Simulation summary

the reaction HCO* → CO* + H* on Sc/Si-terminated ScSi(010) (axes c < a < b) was studied in r2SCAN+rVV10//rev-vdW-DF2 (remark: not checked against measurements; the program warned about an electronic state), where its ΔrE for separately adsorbed species equals 0.08 eV. gaseous OtBu⁻ (singlet, anion of: tert-butoxyl radical) was studied in ωB97X-D3(BJ), where its zero point energy (ZPE) equals 3.301 eV. Within r2SCAN-D4/SMD//B3LYP-D4 with no outer waters and a literature proton hydration energy, the aqueous equilibrium [Sn(OH)4(H2O)2] + NO3⁻ + H⁺ ⇌ [Sn(NO3)(OH)3(H2O)2] + H2O (ligand, in any protonation state: nitrate) (remark: not checked against measurements, and ωB97M-V/SMD's mean absolute error on binding constants is 8.1 log units) is found to have a log_10 K (25 °C) of 1.7. Within r2SCAN on r2SCAN+rVV10 geometries, a freestanding polar orthorhombic (Pmn2_1) HfO2 (011) slab with 5 cation layers (indexed on a 3.4 × 5.1 × 3.8 Å cell, with 4 H2O taken up on each face per 43 Å² cell, faces named by its polarization as cut) (remark: not checked against measurements; the film left that phase as it relaxed, and what it became depends on the search; some molecules are loosely bound and turn easily; sensitive to the arrangement of H) is found to have a ΔE_vac (P+ surface minus P− surface) of 0.90 eV. gaseous GeCl3(OiPr) (name: trichloro(isopropoxy)germane) was studied in ωB97M-V//ωB97X-D3(BJ), where its negative-ion energy change on relaxing from the neutral's geometry equals -1.50 eV. the gas-phase dissociation As(OEt)3⁻ → As(OEt)2 + OEt⁻ was studied in ωB97M-V//ωB97X-D3(BJ) (remark: not checked against measurements; the ion is at best metastable), where its dissociation energy at 0 K equals 1.44 eV. Within PBE0-D3(BJ)//ωB97X-D3(BJ), the gas-phase dissociative electron attachment e⁻ + Mo(MeCp)(CO)2 → Mo(MeCp)(CO)⁻ + CO (remark: not checked against measurements; a ground state's spin is unsure) is found to have a thermochemical onset at 0 K of 1.47 eV. The reaction [CH3O3S]* + Ru(tmm)(CO)3 → [CH3O3S]Ru(tmm)(CO)2* + CO (Ru(tmm)(CO)3 = tricarbonyl(trimethylenemethane)ruthenium) at a full inhibitor layer of methanesulfonic acid (bound by MeSO3H + NH2* → CH3SO3* + NH3; 3.4 per nm²), less one molecule per cell, on amorphous Si3N4 with 4.3×10¹⁴ cm⁻² NH2 and 4.3×10¹⁴ cm⁻² NH (1.16 nm² cell) was studied in r2SCAN+rVV10 (remark: not checked against measurements; an unconfirmed saddle; its edge-sharing tetrahedra may be unusually reactive; one patch of a glass that a learned potential made; the slab has a lower form), where its apparent barrier (transition state vs. separated reactants) equals 1.27 eV and its barrier height measured from the adsorbed state equals 1.94 eV. Within ωB97M-V/SMD//B3LYP-D4 with no outer waters, the aqueous [Zr(NH2O)(OH)(H2O)5]²⁺ ion (distorted dodecahedral, singlet, ligand bound by 1 O on N and 1 amine N; ligand, in any protonation state: hydroxylamine) is found to have an energy of the highest occupied molecular orbital of -10.428 eV, a LUMO energy (may be a diffuse state) of 0.378 eV, a continuum solvation energy of -952.0 kJ mol⁻¹ and a μ (center-of-mass origin) of 11.70 D. Co_i in amorphous SiO2 (charge +3, Fermi level at mid-gap, mean over cells' lowest sites) was studied in HSE06 on r2SCAN geometries (remark: not checked against measurements; a learned potential made the glass; charge or spin leaves the guest in some cells; an electronic state is unsure), where its E_sol (ref. free Co atom) equals 3.62 eV. Within ωB97M-V//ωB97X-D3(BJ), the gas-phase dissociation BMe2Br⁺ → BMeBr⁺ + CH3 (remark: not checked against measurements) is found to have a dissociation energy at 0 K of 1.01 eV. Within r2SCAN+rVV10, In/Ta co-substituted Pca2₁ Hf0.5Zr0.5O2 (In on 3.12% of cation sites, Ta on 3.12% of cation sites) (stress-free, one quasi-random Hf15Zr15InTaO64 cell, uniform polarization reversal with the polar and spacer layers swapping roles) (remark: this method missed its lab check; another path to the same state is lower; real films switch at far lower fields) is found to have an intrinsic Ec from the steepest slope of the path (forward) of 14.9 MV/cm and a backward intrinsic coercive field (maximum-slope estimate from the switching path) of 15.3 MV/cm. Within B2GP-PLYP-D3(BJ)//ωB97X-D3(BJ), dissociative electron attachment to gas-phase H2SO4 forming OH⁻ and SO2(OH) (parent molecule: sulfuric acid) (remark: not checked against measurements) is found to have a thermochemical onset at 0 K of 2.01 eV. Within r2SCAN+rVV10, C2H6 adsorbed on the clean Pt(111) surface (coverage 0.94 per nm², intact) (remark: this method missed its lab check) is found to have an adsorption energy (negative if bound) of -0.38 eV. Within r2SCAN meta-GGA, an O atom (bonded to 3 Ga; 3.30 Å from the defect) at an O vacancy (charge 0; the missing O was bonded to 3 Ga; nearest metals Ga at 1.2 Å, Ga at 1.9 Å, Ga at 2.5 Å, Ga at 3.3 Å and Ga at 3.4 Å) in Ga2O3 in the amorphous state (remark: not checked against measurements; a learned potential made the glass; includes a lasting rearrangement of the glass; with the core hole its sign may differ) is found to have an initial-state oxygen 1s core-electron binding energy minus its mean value in the film without defects of 0.17 eV and an O 1s BE shift (initial state only, same atom, defective minus pristine) of 0.15 eV. Within HSE06 on r2SCAN geometries, shear displacement of 1/3[-12-10] across the (10-10) slip plane in GaN (P6_3mc) (between atomic planes 1.84 Å apart, with 2×10²⁰ free electrons per cm³) (remark: not checked against measurements) is found to have an unstable stacking fault energy γ_usf with relaxation only normal to the slip plane of 2576 mJ/m².